Simulation summary

compound  symmetry  case  theory  EA [eV]
K2PdF3Br(010) surface  Amm2  14.8 Å film  GAM  3.87
Na4GaI5  C2/m  (100) surface, 13.1 Å film  r2SCAN  1.84
Ba2CoN2  -  (001) film, about 13 Å thick (on the ordered crystal's own axes), with C for the outermost N  HSE06  1.52
ordered W0.4Mo0.6S0.4Se1.6  -  2D sheet  HSE06  3.60